Simulation summary

- Li₂PtH₆ (Fm-3m): DFT-r2SCAN mean ΔE for complete H₂ loss 0.71 eV per molecule, theoretical gravimetric H₂ release capacity 2.81 %
- Mg₃Be₇H₂₀ (P2₁): r2SCANh mean ΔE for complete H₂ loss 0.45 eV per molecule, theoretical gravimetric H₂ release capacity 12.91 %
- NaGaH₄ (I4₁/amd): r2SCANh mean ΔE for complete H₂ loss 0.33 eV per molecule, theoretical gravimetric H₂ release capacity 4.17 %
- MgNi2H3 (I4/mmm): DFT-r2SCAN mean ΔE for complete H₂ loss 0.47 eV per molecule, theoretical gravimetric H₂ release capacity 2.09 %
- MgBeH4 (Pnma): DFT-r2SCAN mean ΔE for complete H₂ loss 0.54 eV per molecule, theoretical gravimetric H₂ release capacity 10.80 %
- KGaH₄ (Pnma): DFT-r2SCAN mean ΔE for complete H₂ loss 0.57 eV per molecule, theoretical gravimetric H₂ release capacity 3.57 %
- Lu(BH₄)₃ (Fm-3c), species: H2, floor: H2 0.35: DFT-r2SCAN mean ΔE for complete H₂ loss 0.41 eV per molecule, theoretical gravimetric H₂ release capacity 5.51 %
- Mg₃Rh₂H₁₂ (Pn-3): DFT-r2SCAN mean ΔE for complete H₂ loss 0.55 eV per molecule, theoretical gravimetric H₂ release capacity 4.16 %
- K₂PdH₄ (I4/mmm): DFT-r2SCAN mean ΔE for complete H₂ loss 1.21 eV per molecule, theoretical gravimetric H₂ release capacity 2.14 %
- LiFeAlH₆ (R3): DFT-r2SCAN mean ΔE for complete H₂ loss 0.51 eV per molecule, theoretical gravimetric H₂ release capacity 6.31 %
- VMnH₄ (P4/mmm): DFT-r2SCAN mean ΔE for complete H₂ loss 0.28 eV per molecule, theoretical gravimetric H₂ release capacity 3.67 %
- beta-NaBH₄ (P4₂/nmc): DFT-r2SCAN mean ΔE for complete H₂ loss 1.08 eV per molecule, theoretical gravimetric H₂ release capacity 10.66 %
- Mg₃W₂H₁₈ (P-3): r2SCANh mean ΔE for complete H₂ loss 0.38 eV per molecule, theoretical gravimetric H₂ release capacity 3.96 %
- CsMgFeH₇ (C2): DFT-r2SCAN mean ΔE for complete H₂ loss 0.66 eV per molecule, theoretical gravimetric H₂ release capacity 3.21 %
- SrSiH₆ (C2/c): DFT-r2SCAN mean ΔE for complete H₂ loss 0.38 eV per molecule, theoretical gravimetric H₂ release capacity 4.97 %